Q: What does HSE06 on r2SCAN geometries give for a Zn atom (bonded to 4 O; 3.41 Å from the defect) at an O vacancy (charge 0; the missing O was bonded to 2 In and 1 Ga; nearest metals Ga at 1.9 Å, In at 1.9 Å, In at 2.4 Å, Zn at 3.3 Å and Zn at 3.4 Å) in InGaZnO4 in a low-density amorphous state at 4.75 g/cm³ (remark: such values missed their lab check; a learned potential made the glass; the structure isn't a minimum in HSE06)?
A: The quadrupole coupling C_Q of ⁶⁷Zn is 20.5 MHz.

Q: What does DFT-HSE06 give for orthorhombic Lu3Pd2Ga9 (Immm) (crystal structure from r²SCAN, cell edges a, b, c in order of increasing length)?
A: The ballistic conductance per area (across the (111) plane) is 0.212 ×10¹⁵ S/m².

Task: estimate the transition-state theory on HSE06-D3(BJ)//r2SCAN+rVV10 result for HfCl4 adsorbed on a full inhibitor layer of methanesulfonic acid (bound by MeSO3H + OH* → CH3SO3* + H2O; 4.2 per nm²), less one molecule per cell, on amorphous HfO2 with 6.7 OH per 100 Å² of surface (surface cell area 1.19 nm², p = 10 Pa) (remark: not checked against measurements; one patch of a glass that a learned potential made; the reference layer relaxed to a lower form; with estimated vibrations).
Answer: log10 of the equilibrium fractional coverage by the intact molecule, ignoring reactions (250 °C) -1.0

Q: What does DD-PBE0 give for the H2 interstitial in amorphous In-Ga oxide with a cation ratio of In:Ga = 1:5 (n-type limit with EF at the CBM, vs. H2 gas) (remark: a learned potential made the glass; not checked against measurements)?
A: The standard deviation over sites beside voids of the formation energy (charge 0, where H2 stays whole) is 0.07 eV.

Task: estimate the RPBE//PBE0-D3(BJ) result for the gas-phase reaction W(CH3)6 → W(CH2)(CH3)4 + CH4 (remark: not checked against measurements; a species has a lower, rearranged form).
Answer: reaction enthalpy at 298 K -48.4 kJ/mol

Task: estimate the DFT-r2SCAN result for As on N's site next to F on N's site in wurtzite GaN (P63mc) (in its lowest form at each charge) (remark: not checked against measurements).
Answer: lowest principal value of the elastic dipole (positive if it expands the crystal) (charge 0) 16.5 eV, middle principal value of the elastic dipole (positive if it expands the crystal) (charge 0) 30.2 eV and highest principal value of the elastic dipole (positive if it expands the crystal) (charge 0) 35.7 eV

Q: What does LC-ωPBE-D3(BJ)/SMD//B3LYP-D4 give for the aqueous reaction H2O + Si(OH)(GeH3)3 → Si(OH)2(GeH3)2 + GeH4 (undissociated molecules at 1 mol/L in pure water, no explicit solvent) (remark: checked against only a few measurements)?
A: The Gibbs energy of reaction at 25 °C is -76.7 kJ/mol.

Task: estimate the RPBE ΔSCF on r2SCAN+rVV10 geometries result for a C atom (in CO; bonded to O, and to Ni of the surface) of reacted CO2 (split into O (on Al and Ni) and CO (on Ni)) on pristine NiAl (110) facet (adsorption density 1.08 nm⁻²) (remark: its lab check passed, but had no case like this; other products may be lower).
Answer: core-level C 1s binding energy (from the Fermi level, calibrated to one measured line) 286.00 eV

Task: estimate the DFT-PBEsol result for Ga migration by the vacancy mechanism in C54 TiSi2 (Fddd) (path: the lowest for long-range travel along one line, on Ti's site, paired with a vacancy of Ti) (remark: not checked against measurements).
Answer: lowest principal value of the saddle's elastic dipole less the ground state's orientation average (positive if it expands the crystal) 3.2 eV, middle principal value of the saddle's elastic dipole less the ground state's orientation average (positive if it expands the crystal) 12.1 eV and highest principal value of the saddle's elastic dipole less the ground state's orientation average (positive if it expands the crystal) 15.2 eV

Q: What does LC-ωPBE-D3(BJ)/SMD//B3LYP-D4 give for Zr–N bond cleavage in ZrF3-NHZr(OH)3 (a cluster model of the oxidized zirconium nitride surface) by F⁻ in aqueous solution (3 additional explicit H₂O, etchant at 1 mol L⁻¹, path starting with binding of the new group at the metal center) (remark: this method missed its lab check; the metal has fewer neighbors than in many solids, so may react far more easily than its film; the metal may hold too few waters; ωB97M-V's barriers on metals are below measured ones; forms with a further bridge, which can be much lower, were left out)?
A: The Gibbs energy barrier at 25 °C (largest rise from the reactants or any minimum reached first) is 88.3 kJ/mol and the log10 of the Eyring rate per bond in s⁻¹ (25 °C, 1 mol/L of etchant) is -2.7.

Q: What does RPBE at r2SCAN's lattice give for C_N–C_Si in beta-trisilicon tetranitride (Cs-symmetric defect, net charge -1) (remark: further local modes may be missing)?
A: The bond length C-C (at the defect) is 1.377 Å.

Task: estimate the rev-vdW-DF2 result for the reaction Al(CH3CH(CH3)O)Cl* → AlCl* + CH3CH(CH3)O* on Al-terminated γ-TiAl(110).
Answer: Al-O distance in the transition state (breaking bond) 2.91 Å, magnitude of the transition state's imaginary frequency (rigid slab) 60 cm-1, net Bader charge on the adsorbate in the transition state -1.62 e and zero-point correction to the forward barrier -0.02 eV

Task: estimate the r2SCAN+rVV10 result for the etch step (*Ge)2SiCl2 + Cl2(g) → (*Ge)SiCl3 + *GeCl (Cl2 breaking the Si-Ge back bond; once the site has reacted with 1 Cl2; Ge in place of three of the site's Si neighbours) on silicon (100)-(2×1) with a single chlorine on each dimer atom (surface unit cell of 1.18 nm²) (remark: not checked against measurements; includes the strain of a crowded layer).
Answer: adsorption energy before reaction (negative if bound) -0.23 eV and reaction energy (from the separated reactants to the product) -2.54 eV

Task: estimate the DFT-r2SCAN result for an O vacancy near the interface of Al2O3 on Si(001) (0.2 Å into the amorphous Al2O3 from interface 1, the upper (001) face of Si against Al2O3, at a site bonded to 1 Al + 2 Si, Fermi level at the VBM of Si, against O2 molecules) (remark: one site in one model; not checked against measurements).
Answer: formation energy (charge 0) 4.67 eV

Q: What does r2SCAN+rVV10 with HSE06 band edges give for Y_Sb in antimonselite (diantimony triselenide) (Wyckoff 4c, CN = 6 (Se), d_avg = 2.95 Å)?
A: The zero phonon line (electron capture at charge +2) is 0.85 eV, the relaxation energy (electron capture at charge +2) is 0.98 eV, the mean phonon energy (electron capture at charge +2) is 9 meV, the lower bound on the Huang Rhys factor (electron capture at charge +2) is 105.1 and the classical barrier to nonradiative capture (electron capture at charge +2) is 0.00 eV.

Q: What does CCSD(T)//ωB97X-D3(BJ) give for dissociative electron attachment to gas-phase ZrF(OH)2 forming OH⁻ and ZrF(OH) (remark: not checked against measurements; a ground state's spin is unsure)?
A: The thermochemical threshold energy at 0 K is 4.03 eV.

Q: What does DFT-r2SCAN give for a Zn atom (with a share of the trapped electrons; neighbours O at 1.89, 1.98 and 2.27 Å; nearest metal Ga at 2.33 Å; 1.76 Å from the defect) at an O vacancy holding one H (charge -1; as H on metal; the missing O was bonded to 2 In and 1 Zn; nearest metals Ga at 1.1 Å, Zn at 1.8 Å, Zn at 2.0 Å, In at 3.3 Å and Zn at 3.4 Å) in a-In–Ga–Zn–O with cation ratio In:Ga:Zn = 3:1:1 (remark: not checked against measurements; a learned potential made the glass; it may ionize in a larger cell; metals trap two of the electrons, and in HSE06 such forms are almost never as stable as charge +1; without the cell's charged background, about 0.2 eV higher per unit of positive charge; with the core hole its sign may differ)?
A: The initial-state Zn 1s binding-energy shift (relative to its element's mean in the defect-free film) is 0.74 eV and the initial-state Zn 1s binding-energy shift (relative to the same atom without the defect) is 0.70 eV.

Task: estimate the r2SCAN+rVV10 result for a surface Si atom (bonded to 4 O, and to C of the adsorbate; 1.6 Å below the adsorbate-free surface's top heavy atom) beside intact adsorbed CH2 on α-cristobalite SiO2(101) with 4.9 single silanols per nm² (coverage 0.61 per nm²) (remark: at best metastable, as a reacted form is lower).
Answer: shortest bond length Si-O 1.67 Å, longest bond length Si-O 1.73 Å and bond length Si-C (to the adsorbate) 2.01 Å

Task: estimate the transition-state theory on rev-vdW-DF2//r2SCAN+rVV10 result for trimethylaluminium adsorbed on a full inhibitor layer of acetic acid (bound by AcOH → C2H3O2* + ½ H2; 7.4 per nm²) on clean tungsten (110) surface (surface cell area 1.48 nm², p = 10 Pa) (remark: not checked against measurements; with estimated vibrations).
Answer: log10 of the equilibrium fractional coverage by the intact molecule, ignoring reactions (250 °C) -4.5

Task: estimate the ωB97M-V//ωB97X-D3(BJ) result for the gas-phase dissociation FeCpMe(CO)⁻ → FeCp(CO)⁻ + CH3 (remark: not checked against measurements; spin-contaminated).
Answer: dissociation energy at 0 K 2.29 eV

Task: estimate the RPBE on r2SCAN geometries result for Vac_Mo⁰ in cubic molybdenum (Mo) (Im-3m) (remark: not checked against measurements).
Answer: formation energy 2.79 eV

Task: estimate the DFT-r2SCAN result for orthorhombic SrPdGa3 (Cmcm) (lattice parameters ordered b > a > c).
Answer: lattice constant a 6.431 Å, lattice constant b 10.450 Å and lattice constant c 5.989 Å

Task: estimate the ωB97X-D3(BJ) result for gaseous BMe2(OAc) (name: (acetato)dimethylborane).
Answer: zero-point energy 3.562 eV

Q: What does TASK on r2SCAN geometries give for 3C-SiC (space group F-43m) doped with 3.0×10²¹ cm⁻³ Sb occupying 6.25% of the Si sites (without spin-orbit coupling, periodic arrangement of neutral dopant atoms, undoped bulk r2SCAN cell dimensions) (remark: not checked against measurements)?
A: The Fermi level above the conduction band edge is 1.010 eV.